Simulation summary

Formula	System	Theory	Remark	C 1s core-level binding energy (CLBE, from the surface's pre-adsorption vacuum level, aligned to one measured peak) [eV]
amorphous SiO2 with 4.1 OH per nm²	C atom (in a molecule with no bond to the surface; bonded to H, 2 C and Ru; C-C 1.43 to 1.52 Å, C-Ru 2.18 Å; one of 4 alike) of intact adsorbed (benzene)(1,3-cyclohexadiene)ruthenium, coverage 0.69 per nm²	HSE06 ΔSCF on r2SCAN+rVV10 geometries	its lab check passed, but had no case like this; one small patch, and a learned potential made the glass; the surface is metastable, as it has a lower form	289.24